{"formula": "Si2GeC", "sg": "P-4m2", "xc": "DFT (PBEsol)", "remark": "doubtful: the cell and its end members may not have kept one structure", "E_mix (ref. SiGe and SiC, both F-43m) [meV/atom]": 436.7}
{"formula": "Ge2Si3C3Sn2", "sg": "P3m1", "case": "Al_Ge defect (4-fold site), 25% Al", "xc": "PBE+D3", "N(E) within ~0.4 eV of EF [states/eV per atom]": 0.118}